Computed values

monoclinic BeP2 (P2_1/c) by HSE06 -> V/N 16 Å3/atom
orthorhombic SF4 (Fdd2), (131) facet by r2SCAN+rVV10 -> surface formation energy 0.1 J/m²